Computed values

When MgHgCd2Se4 in I-42m is calculated with r2SCAN+rVV10, the specific heat at constant volume at 298 K is 0.249 J/g·K.
When CuC2S2O6F6 in P-1 is calculated with r2SCAN+rVV10, the specific heat at constant volume at 298 K is 0.744 J/g·K.
We ran DFT (r2SCAN) on AgSiF5 in C2/c and found that its specific heat at constant volume at 298 K is 0.579 J/g·K.
We ran r2SCAN+rVV10 on Ba4Au2AsP in P2/m and found that its specific heat at constant volume at 298 K is 0.186 J/g·K.
We ran DFT (r2SCAN) on wurtz-stannite AgCd2GaS4 and found that its specific heat at constant volume at 298 K is 0.346 J/g·K.
When AgZnGaTe3 in Cm is calculated with r2SCAN+rVV10, the specific heat at constant volume at 298 K is 0.231 J/g·K.
When NaPrTe2 in Fd-3m is calculated with r2SCAN+rVV10, the specific heat at constant volume at 298 K is 0.233 J/g·K.
When MnWO4 in P2/c is calculated with r2SCAN+U, the specific heat at constant volume at 298 K is 0.370 J/g·K.
When BaNbF7 in P21/m is calculated with DFT (r2SCAN), the specific heat at constant volume at 298 K is 0.514 J/g·K.
We ran r2SCAN+rVV10 on C6H8CdCl2N2 in P21/m and found that its specific heat at constant volume at 298 K is 0.700 J/g·K.
We ran DFT (r2SCAN) on CaPdTeO6 in P-31c and found that its specific heat at constant volume at 298 K is 0.441 J/g·K.
When Cu2SiTe2Se in Cmc21 is calculated with DFT (r2SCAN), the specific heat at constant volume at 298 K is 0.288 J/g·K.
We ran DFT (r2SCAN) on strontium uranate in Pbcm and found that its specific heat at constant volume at 298 K is 0.316 J/g·K.
We ran r2SCAN+rVV10 on Sr5CaS6 in C2/m and found that its specific heat at constant volume at 298 K is 0.420 J/g·K.
We ran DFT (r2SCAN) on spinel MgSc2Se4 in Fd-3m and found that its specific heat at constant volume at 298 K is 0.381 J/g·K.
When melilite-type strontium magnesium disilicate is calculated with DFT (r2SCAN), the specific heat at constant volume at 298 K is 0.568 J/g·K.